First-principles data

Task: estimate the DFT (PBE) result for the Zn5SeTe4(11-20) surface (R3m) (4.2 Å film) (remark: doubtful: it includes the strain energy of another functional's geometry).
Answer: surface energy σ 0.22 J/m2

Task: estimate the DFT (PBEsol) result for the AlY2ScO6(11-20) surface (P-6m2) (7.1 Å film) (remark: doubtful: it includes the strain energy of another functional's geometry).
Answer: surface energy σ 1.13 J/m2

Task: estimate the DFT (PBEsol) result for the AlInO3(11-20) surface (R3c) (10.3 Å film).
Answer: surface energy σ 1.40 J/m2

Task: estimate the DFT (LDA) result for the (110) surface of Ti2HgSn (Pmmm) (4.8 Å film) (remark: doubtful: it includes the strain energy of another functional's geometry).
Answer: surface energy σ 1.36 J/m2

Q: What does DFT (r2SCAN) give for the ilmenite-type NbLiO3(0001) surface (4.7 Å film)?
A: The surface energy σ is 0.33 J/m2.

Task: estimate the DFT (PBEsol) result for the alpha-quartz GeO2(0001) surface (5.7 Å film).
Answer: surface energy σ 1.72 J/m2

Task: estimate the DFT (PBEsol) result for the YLaO3(11-20) surface (P-3m1) (5.7 Å film).
Answer: surface energy σ 1.29 J/m2

Q: What does MACE-MPA-0 (machine-learned potential) give for the CoFeB(110) surface (Fmmm) (3.5 Å film)?
A: The surface energy σ is 2.62 J/m2.

Task: estimate the DFT (PBE) result for the (110) surface of rock-salt ZrC (Fm-3m) (10.0 Å film).
Answer: surface energy σ 3.22 J/m2
Experimentally, ZrC (Fm-3m) has a mean surface energy of 0.9 J/m².

Q: What does PET-OMat-S (machine-learned potential) give for the In5NP2As2(11-20) surface (R3m) (4.2 Å film)?
A: The surface energy σ is 0.32 J/m2.

Q: What does DFT (PBEsol) give for the PtIrGeSi(010) surface (Pmn2_1) (11.0 Å film)?
A: The surface energy σ is 2.15 J/m2.

Task: estimate the PET-OMat-S (machine-learned potential) result for the InGaAsSb(11-20) surface (P3m1) (6.5 Å film).
Answer: surface energy σ 0.40 J/m2